DFT results

| Crystal | Symmetry | Functional | Remark | ΔHf [eV per atom] |
|---|---|---|---|---|
| NbS₄Ti | No. 166 | GGA-PBEsol | - | -0.91 |
| Co₆Ge₄NbSi₂ | No. 187 | AM05 | - | -0.46 |
| Hf₃N₅Zr₂ | No. 166 | GGA-PBE | - | -1.76 |
| B₄Co₆Sr | No. 191 | GGA-PBE | - | -0.11 |
| BiLi₂NbO₆ | No. 146 | GGA-PBE | - | -1.90 |
| C₅WZr₄ | No. 166 | MACE-MPA-0 (machine-learned potential) | - | -0.69 |
| AlNbO4 | P-4m2 | optB86b-vdW | doubtful: it includes the strain energy of another functional's geometry | -2.79 |
| MoReSe₄ | No. 187 | PET-OMat-S (machine-learned potential) | doubtful: it includes the strain energy of another functional's geometry | -0.37 |
| InSb₃SeTe₅ | No. 8 | PBE+D3 | doubtful: it includes the strain energy of another functional's geometry | -0.13 |
| PtCu4 | Immm | GGA-PBEsol | - | -0.07 |
| InO₆Pb₂Re | No. 225 | GGA-PBEsol | - | -1.33 |
| Co₃PtTe₄ | No. 10 | LDA | doubtful: it includes the strain energy of another functional's geometry | -0.11 |